formula & space group & case & theory & remark & result \\
\hline
ZrN & Fm-3m & in hydrostatic tension & DFT (r2SCAN) & not checked against measurements; in r2SCAN an instability sets in before the peak & ideal hydrostatic tensile strength (first peak of the true stress) 44.3 GPa; engineering mean linear strain at the peak stress 16 %; ratio of the ideal strength to the triaxial modulus 3B 0.056 \\
BAs & F-43m & in hydrostatic tension & HSE06 on r2SCAN geometries & not checked against measurements & ideal hydrostatic tensile strength (estimated at r2SCAN's peak strain) 25.2 GPa \\
ZnO & P63mc & wurtzite structure, in hydrostatic tension & RPBE & not checked against measurements; the crystal gives way abruptly & ideal hydrostatic tensile strength (first peak of the true stress) 16.1 GPa; engineering mean linear strain at the peak stress 8.2 % \\